DFT results

The (11-20) surface of BeCd4SSe4 (R3m) (8.2 Å film) was studied in r²SCAN+D3(BJ), where its electron affinity equals 4.0 eV.
monoclinic W5MoNb (Cm, no. 8) was studied in DFT-r2SCAN, where its electronic density of states near the Fermi level (within about 0.4 eV) equals 0.395 states/eV per atom and its mixing enthalpy with respect to R-3m NbMo6 and R-3m NbW6 equals -1.967 meV per atom.
monoclinic Pb3SnZnNi2 (Cm, no. 8) was studied in DFT-HSE06, where its calculated E_g equals 0.0 eV.
Within r²SCAN+D3(BJ), a neutral I vacancy in a sheet of ordered ScSBr0.5I0.5 (cell size N_atoms = 36) (remark: doubtful) is found to have a workfunction of 4.4 eV.
Within DFT-r2SCAN, a (100) slab of trirutile Ta2ZnO6 (film 7.1 angstroms in thickness) is found to have an electron affinity of 4.2 eV.
hexagonal SrS (P6_3/mmc, no. 194) was studied in LMBJ, where its calculated E_g equals 3.5 eV. In experiments on SrS (Fm-3m), the band gap is 4.1 eV (298 K).
B6PAs3Sb2 (P3m1) was studied in DFT-r2SCAN, where its lattice parameter along the a axis equals 3.473 Å and its unit-cell parameter c equals 17.00 Å.
Within r²SCAN+rVV10, hexagonal ZnLaSi (P6_3/mmc, no. 194) is found to have an electronic density of states near the Fermi level (within about 0.4 eV) of 0.569 states/eV per atom.